Simulation summary

We ran HSE on Os on Si's site in beta-Si3N4 (P63/m) (net spin 1 μB at charge -1 and 0 μB at charge -2, in a metastable form at charge -1) (remark: one charge is never the lowest (negative U); the spin is unsure; such values missed their lab check) and found that its relaxation energy (charge -1, from the geometry of charge -2) is 0.76 eV, its Huang Rhys factor (charge -1, from the geometry of charge -2) is 20, its effective phonon energy (charge -1, along the -1/-2 configuration coordinate) is 29 meV, its relaxation energy (charge -2, from the geometry of charge -1) is 0.81 eV, its Huang Rhys factor (charge -2, from the geometry of charge -1) is 22 and its effective phonon energy (charge -2, along the -1/-2 configuration coordinate) is 30 meV. When an iridium interstitial defect in monoclinic HfO2 (P21/c, no. 14) (spin-polarized, total moment 1 μB at charge state 0 and 0 μB at charge state -1, not the lowest-energy structure but a metastable one at charge state 0) is calculated with HSE (remark: one charge is never the lowest (negative U); such values missed their lab check), the relaxation energy (charge 0, from the geometry of charge -1) is 1.03 eV, the Huang Rhys factor (charge 0, from the geometry of charge -1) is 30, the effective phonon energy (charge 0, along the 0/-1 configuration coordinate) is 29 meV, the relaxation energy (charge -1, from the geometry of charge 0) is 1.12 eV, the Huang Rhys factor (charge -1, from the geometry of charge 0) is 31 and the effective phonon energy (charge -1, along the 0/-1 configuration coordinate) is 30 meV. When iridium on the silicon site in α-quartz SiO2 (spin-polarized, total moment 2 μB at charge state +1 and 3 μB at charge state 0, not the lowest-energy structure but a metastable one at charge state +1) is calculated with HSE (remark: such values missed their lab check), the relaxation energy (charge +1, from the geometry of charge 0) is 1.18 eV, the Huang Rhys factor (charge +1, from the geometry of charge 0) is 44, the effective phonon energy (charge +1, along the +1/0 configuration coordinate) is 20 meV, the relaxation energy (charge 0, from the geometry of charge +1) is 1.25 eV, the Huang Rhys factor (charge 0, from the geometry of charge +1) is 41 and the effective phonon energy (charge 0, along the +1/0 configuration coordinate) is 24 meV. We ran DD-r2SCAN on fluorine on the carbon site in 4H-SiC (P63mc, no. 186) (C(k) site, total magnetization 0 μ_B (q = +1) and 1 μ_B (q = 0)) (remark: from an extrapolated curve; such values missed their lab check) and found that its relaxation energy (charge 0, from the geometry of charge +1) is 0.55 eV and its Huang Rhys factor (charge 0, from the geometry of charge +1) is 13. We ran HSE on a hydrogen interstitial defect neighboring an oxygen interstitial in InGaZnO4 (P2/m, no. 10) (ordered cations, spin moment of 1 μB in the +2 charge state and 0 μB in the +1 charge state, with the +1 state in a metastable geometry) (remark: the pair isn't bound at some charges; from an extrapolated curve; such values missed their lab check) and found that its relaxation energy (charge +2, from the geometry of charge +1) is 1.24 eV. When Sn on Si's site next to a vacancy of Si in diamond cubic Si (Fd-3m) (net spin 1 μB at charge +1 and 2 μB at charge 0) is calculated with HSE (remark: it has rearranged away from the named sites; the spin is unsure; such values missed their lab check), the relaxation energy (charge +1, from the geometry of charge 0) is 0.03 eV, the Huang Rhys factor (charge +1, from the geometry of charge 0) is 1.3, the effective phonon energy (charge +1, along the +1/0 configuration coordinate) is 24 meV, the relaxation energy (charge 0, from the geometry of charge +1) is 0.04 eV, the Huang Rhys factor (charge 0, from the geometry of charge +1) is 1.4 and the effective phonon energy (charge 0, along the +1/0 configuration coordinate) is 26 meV.